With HSE12, we obtain for ZnBaSi (space group P-6m2, no. 187) a bulk modulus K of 47 GPa.
With DFT (r2SCAN), we obtain for YLi3As2 (space group P-3m1, no. 164) a bulk modulus K of 58 GPa.